crystal & space group & functional & result \\
\hline
pyrochlore Y2Ge2O7 & Fd-3m, cubic & an optimally tuned hybrid with spin-orbit coupling & calculated band gap Eg 5.98 eV \\
pyrite-type SnO2 & - & r2SCAN & r2SCAN Boltzmann-transport lattice thermal conductivity κl along the best-conducting direction at 300 K 19.93 W/(m K) \\